Calculated properties

Crystal, Case, Method, Remark, Result
gaseous Ta(SH)3⁻, "doublet, rearranged, anion of: tris(sulfanyl)tantalum", ωB97X-D3(BJ), -, Hirshfeld charge on Ta 0.22 e; Hirshfeld ρs(Ta) 0.83
gaseous TaO(OMe)2, name: dimethoxooxotantalum, ωB97X-D3(BJ), -, Hirshfeld charge on Ta 0.74 e; Hirshfeld atomic charge of the terminal O on the Ta centre -0.44 e; charge on each OCH3 ligand (Hirshfeld) -0.15 e; Hirshfeld ρs(Ta) 0.97; Hirshfeld spin population of the monatomic O ligand on the central Ta 0.00; Hirshfeld spin population on each methoxy ligand 0.01
gaseous TaClBr2⁻, "quartet, anion of: dibromochlorotantalum", ωB97X-D3(BJ), -, Hirshfeld charge on Ta 0.04 e; Hirshfeld charge on Cl -0.34 e; Hirshfeld partial charge on each bromine atom -0.35 e; Hirshfeld ρs(Ta) 2.65; Hirshfeld ρs(Cl) 0.11; Hirshfeld spin population per Br atom 0.12
gaseous TaO2⁺, "singlet, cation of: tantalum dioxide", ωB97X-D3(BJ), -, Hirshfeld charge on Ta 1.54 e; Hirshfeld partial charge on each oxygen atom -0.27 e
gaseous TaF2(NH2), name: amidodifluorotantalum, ωB97X-D3(BJ), -, Hirshfeld charge on Ta 0.49 e; Hirshfeld partial charge on each fluorine atom -0.22 e; amido ligand charge (Hirshfeld) -0.05 e
gaseous TaCl2Br, name: bromodichlorotantalum, ωB97X-D3(BJ), a ground state's spin is unsure, Hirshfeld charge on Ta 0.45 e; Hirshfeld partial charge on each chlorine atom -0.14 e; Hirshfeld charge on Br -0.17 e; Hirshfeld ρs(Ta) 1.81; Hirshfeld spin population per Cl atom 0.04; Hirshfeld ρs(Br) 0.12
gaseous Ta(OMe)⁺, "quartet, cation of: methoxotantalum", ωB97X-D3(BJ), a ground state's spin is unsure, Hirshfeld charge on Ta 0.90 e; Hirshfeld fragment charge of CH3O 0.10 e; Hirshfeld ρs(Ta) 3.00; Hirshfeld spin population on the methoxy ligand 0.00
gaseous TaF4(OtBu)⁺, "doublet, rearranged, cation of: (tert-butoxo)tetrafluorotantalum", ωB97X-D3(BJ), -, Hirshfeld charge on Ta 0.99 e; lowest Hirshfeld (stockholder) charge at any one fluorine centre -0.18 e; Hirshfeld charge of the most positive fluorine atom -0.15 e; Hirshfeld ρs(Ta) 0.14; Hirshfeld spin population per F atom 0.02
gaseous TaPhF4⁻, "doublet, anion of: tetrafluoro(phenyl)tantalum", ωB97X-D3(BJ), -, Hirshfeld charge on Ta 0.67 e; Hirshfeld charge on the phenyl ligand -0.44 e; lowest Hirshfeld (stockholder) charge at any one fluorine centre -0.31 e; Hirshfeld charge of the most positive fluorine atom -0.30 e; Hirshfeld ρs(Ta) 0.59; Hirshfeld spin population on the phenyl ligand 0.30
gaseous Ta(NtBu)(NMe2)3⁺, "doublet, cation of: (tert-butylimido)tris(dimethylamido)tantalum", ωB97X-D3(BJ), -, Hirshfeld charge on Ta 0.74 e; Hirshfeld (stockholder) charge of the t-BuN moiety 0.03 e; Hirshfeld charge of the most electron-rich dimethylamido ligand 0.04 e; most positive Hirshfeld fragment charge of a dimethylamido (NMe2) ligand 0.12 e; Hirshfeld ρs(Ta) -0.06; integrated Hirshfeld spin density on the tert-butylimido ligand 0.74
gaseous Ta(NMe2)4, name: tetrakis(dimethylamido)tantalum, ωB97X-D3(BJ), -, Hirshfeld charge on Ta 0.62 e; Hirshfeld fragment charge of each dimethylamide ligand -0.15 e; Hirshfeld ρs(Ta) 0.79; net Hirshfeld spin per N(CH3)2 fragment 0.05
gaseous TaCl5⁻, "doublet, anion of: tantalum pentachloride", ωB97X-D3(BJ), -, Hirshfeld charge on Ta 0.41 e; lowest Hirshfeld (stockholder) charge at any one chlorine centre -0.34 e; Hirshfeld charge of the most positive chlorine atom -0.22 e; Hirshfeld ρs(Ta) 0.78; least positive Hirshfeld spin population of any chlorine atom 0.00; maximum Hirshfeld spin population on a single Cl atom 0.07
gaseous Ta(NH2), name: amidotantalum, ωB97X-D3(BJ), -, Hirshfeld charge on Ta 0.12 e; amido ligand charge (Hirshfeld) -0.12 e; Hirshfeld ρs(Ta) 1.94; Hirshfeld spin density on the amido ligand 0.06
gaseous Ta(OMe)⁻, "quartet, anion of: methoxotantalum", ωB97X-D3(BJ), -, Hirshfeld charge on Ta -0.64 e; Hirshfeld fragment charge of CH3O -0.36 e; Hirshfeld ρs(Ta) 2.94; Hirshfeld spin population on the methoxy ligand 0.07
gaseous TaEtCl⁺, "triplet, rearranged, cation of: chloro(ethyl)tantalum", ωB97X-D3(BJ), -, Hirshfeld charge on Ta 0.81 e; Hirshfeld charge on Cl -0.01 e; Hirshfeld ρs(Ta) 1.83; Hirshfeld ρs(Cl) 0.04
gaseous TaCl3(OiPr)⁺, "singlet, cation of: trichloro(isopropoxo)tantalum", ωB97X-D3(BJ), -, Hirshfeld charge on Ta 0.81 e; Hirshfeld partial charge on each chlorine atom 0.00 e; Hirshfeld partial charge of the isopropoxo ligand 0.17 e